PBEsol on r2SCAN geometries predicts that vacancy-mediated tantalum diffusion in Ti2AlN [P63/mmc] (occupying the Al lattice site, associated with a missing Al atom) (remark: the same calculation in r2SCAN missed its lab check) has an extrinsic diffusion activation energy (fixed vacancy concentration) of 0.90 eV.